First-principles data

## Cd$_3$Zn$_2$Se$_3$STe [Cm], +1% uniaxial strain along [010]
r²SCAN results
lowest zone-center optical phonon frequency (negative if imaginary): 33.55 cm-1

## BaInSb [P3m1]
PET-MAD-S 1.6 (machine-learned potential) results
lowest zone-center optical phonon frequency (negative if imaginary): 86.69 cm-1

## MgPd$_2$Cd$_3$ [P6/mmm], on the lattice of MgPd2Zn3
PET-OMat-S (machine-learned potential) results
lowest zone-center optical phonon frequency (negative if imaginary): -107.4 cm-1

## C$_2$HgN$_2$Te$_2$ [P2$_1$/c]
rVV10 results
lowest zone-center optical phonon frequency (negative if imaginary): 23.53 cm-1

## InGa$_3$As$_2$Sb$_2$ [R3m], +3% biaxial strain in the (11-20) plane, other dimensions held
PET-OMat-S (machine-learned potential) results
lowest zone-center optical phonon frequency (negative if imaginary): 22.72 cm-1

## InAl$_4$As$_2$P$_3$ [R3m]
GFN1-xTB (tight binding) results
lowest zone-center optical phonon frequency (negative if imaginary): 35.64 cm-1

## LiTaIrAl [F-43m]
r²SCAN results
lowest zone-center optical phonon frequency (negative if imaginary): 171.0 cm-1
one-third of the trace of the high-frequency dielectric tensor: 18.48
direction-averaged n(0): 4.299
birefringence (n$_e$ − n$_o$): 0.000

## BeHg$_4$Se$_5$ [I-4], +2% biaxial strain in the (001) plane
r²SCAN results
lowest zone-center optical phonon frequency (negative if imaginary): 22.10 cm-1